Calculated properties

rhombohedral PdCa<sub>2</sub>Se (R-3m, rhombohedral); MACE-MPA-0 (machine-learned potential); minimum optical phonon frequency ω<sub>min</sub> at the Γ point (imaginary modes negative) 85.48 cm⁻¹